We ran DFT-HSE06 on MgSiO3 [R32] (2 GPa) and found that its theoretical band-gap energy is 7.30 eV. As measured, MgSiO3 (enstatite, Pbca) at ambient pressure has a band gap of 8.8 eV (300 K, normal-incidence specular reflectance).

When Ag2CdGeTe2Se2 [C2] is calculated with DFT-r2SCAN, the theoretical band-gap energy is 0.25 eV.

When In3Al4Sb7 [R3m] is calculated with DFT-r2SCAN, the theoretical band-gap energy is 0.96 eV.

We ran rVV10 on CH2ClF [P2_1] (4 GPa) and found that its theoretical band-gap energy is 5.89 eV.

We ran DFT-r2SCAN on AgTaNb2W4 [C2/m] and found that its theoretical band-gap energy is 0.00 eV.

We ran HISS on Mg4Zn4S5Se3 [R3m] and found that its theoretical band-gap energy is 3.38 eV.

We ran DFT-HSE06 on Fe2Co3Ge [P-3m1] (-1% uniaxial deformation along [0001]) and found that its theoretical band-gap energy is 0.00 eV.

We ran DFT (LDA) on Nb2CSi [Pmm2] and found that its theoretical band-gap energy is 0.00 eV.

When Cu2Au2Ag [C2/c] (+0.75% (001) biaxial strain) is calculated with r2SCAN+SOC, the theoretical band-gap energy is 0.00 eV.

When YTeI [Pmmn] is calculated with DD-r2SCANH, the theoretical band-gap energy is 2.66 eV.

When Ga3AlPAs3 [Amm2] is calculated with DD-r2SCANH, the theoretical band-gap energy is 1.89 eV.

When InAl3N2As2 [P3m1] ([1-100]–[11-20] shear strain: +2.4%) is calculated with DFT-HSE06, the theoretical band-gap energy is 0.00 eV.

We ran DFT-HSE06 on fergusonite LuNbO4 [C2/c] (+1% biaxial strain in the (001) plane) and found that its theoretical band-gap energy is 5.37 eV.

When Ba2MgH6 [P-3m1] (lattice fixed to that of Sr2MgH6) is calculated with OFR2, the theoretical band-gap energy is 3.12 eV.

We ran HISS on CdZn2S2Se [C222] and found that its theoretical band-gap energy is 2.40 eV.

We ran HSE06+D3 on Mg2In2S3Te2 [P-3m1] and found that its theoretical band-gap energy is 2.01 eV.

When AlBP2 [R3m] (8 GPa) is calculated with DFT (LDA), the theoretical band-gap energy is 0.23 eV.

When Ti4C2SnP [P-6m2] is calculated with DFT-HSE06, the theoretical band-gap energy is 0.00 eV.

When Pb3SnSe4 [R-3m] (-1% biaxial strain in the (0001) plane) is calculated with GW (G0W0 from r2SCAN), the theoretical band-gap energy is 0.26 eV.

We ran MGGAC on CuGePS [R3m] (+1.12% shear strain between [1-100] and [11-20]) and found that its theoretical band-gap energy is 0.22 eV.

When CoB [Pnma] (+1.5% (010) biaxial strain) is calculated with PBEsol+DMFT, the theoretical band-gap energy is 0.00 eV. When unstrained CoB (Pnma) is measured, the band gap is 0 eV (a metal, no gap).

When TiSi2S6 [P-31m] is calculated with HISS (remark: doubtful), the theoretical band-gap energy is 0.32 eV.

We ran DFT-HSE06 on Nb5Mo [Cmmm] and found that its theoretical band-gap energy is 0.00 eV.

We ran DFT-PBEsol on SrCu2SiS3Se [P1] (+0.8% biaxial strain in the (001) plane) and found that its theoretical band-gap energy is 1.53 eV.

When Cs2CdBr [Cmcm] is calculated with r2SCAN+SOC, the theoretical band-gap energy is 0.00 eV.

We ran DFT-HSE06 on Cd5HgZn2Te8 [P3m1] and found that its theoretical band-gap energy is 1.15 eV.

When Al4CO4 [Cmc2_1] (+0.75% uniaxial deformation along [001]) is calculated with DFT-HSE06, the theoretical band-gap energy is 5.14 eV.

We ran WC on LaTlSSe [R3m] and found that its theoretical band-gap energy is 1.81 eV.

When K2CuIrH6 [P-3m1] (+0.5% (0001) biaxial strain) is calculated with TASK, the theoretical band-gap energy is 2.79 eV.

We ran evGW0@r2SCAN on ZnGeO3 ilmenite and found that its theoretical band-gap energy is 5.05 eV.

When CrNiSe2 [P-31m] is calculated with DFT-r2SCAN (remark: not the ground state; doubtful), the theoretical band-gap energy is 0.00 eV.

We ran M05 on CaGa2O4 [P2_1/m] (lattice fixed to that of CaAl2O4) and found that its theoretical band-gap energy is 6.80 eV.